First-principles data

Crystal; Space group; Case; Functional; Result
ordered Ge0.5Si0.5O2; #109; (1 1 0) facet, t_film = 6.5 Å; PBEsol; "⟨d_NN⟩ 1.764 Å; slab thickness d between the centres of the outermost atoms 6.188 Å; smallest interatomic separation 1.704 Å"
BeZn4Se5; #119; (1 0 0) facet, t_film = 7.9 Å; PBE; "⟨d_NN⟩ 2.365 Å; slab thickness d between the centres of the outermost atoms 6.529 Å; smallest interatomic separation 2.182 Å"
FeSi-type cobalt monogermanide; -; (0 0 1) facet, t_film = 9.2 Å; PBEsol; "⟨d_NN⟩ 2.342 Å; slab thickness d between the centres of the outermost atoms 7.754 Å; smallest interatomic separation 2.299 Å"
Zr2PtNi; #38; (0 1 0) facet, t_film = 5.1 Å; PBEsol; "⟨d_NN⟩ 2.637 Å; slab thickness d between the centres of the outermost atoms 3.465 Å; smallest interatomic separation 2.609 Å"
HfWN2; #187; (11-20) facet, t_film = 7.3 Å; PBE; "⟨d_NN⟩ 2.085 Å; slab thickness d between the centres of the outermost atoms 6.196 Å; smallest interatomic separation 2.014 Å"
ordered W0.5Mo0.5S2; #59; sheet, 3L; PBE+D3(BJ); "⟨d_NN⟩ 2.403 Å; thickness t measured between outermost atomic centres 15.29 Å; mean layer spacing 6.070 Å"
GeSi3C3Sn; #156; (11-20) facet, t_film = 8.5 Å; PBE; "⟨d_NN⟩ 1.957 Å; slab thickness d between the centres of the outermost atoms 8.829 Å; smallest interatomic separation 1.756 Å"
wurtzite cadmium(II) selenide; -; (10-10) facet, t_film = 7.4 Å; LDA; "⟨d_NN⟩ 2.534 Å; slab thickness d between the centres of the outermost atoms 5.434 Å; smallest interatomic separation 2.496 Å"
CuPt-ordered InGaSb2; R3m; (11-20) surface, 9.1 Å film; PBE; "⟨d_NN⟩ 2.731 Å; slab thickness d between the centres of the outermost atoms 7.748 Å; smallest interatomic separation 2.676 Å"
Co3Fe; Pm-3m; (111) surface, 6.0 Å film; PBEsol; "⟨d_NN⟩ 2.436 Å; slab thickness d between the centres of the outermost atoms 3.964 Å; smallest interatomic separation 2.434 Å"
PdAuSn2; -; (10-10) film, about 15 Å thick, with Sb for the outermost Sn; PBE; "⟨d_NN⟩ 2.755 Å; thickness t measured between outermost atomic centres 13.09 Å; first-neighbor distance from a substitutional site to the film's host atoms 2.745 Å"
rhombohedral elemental bismuth; -; (11-20) facet, t_film = 11.5 Å; PBE; "⟨d_NN⟩ 2.999 Å; slab thickness d between the centres of the outermost atoms 8.791 Å; smallest interatomic separation 2.921 Å"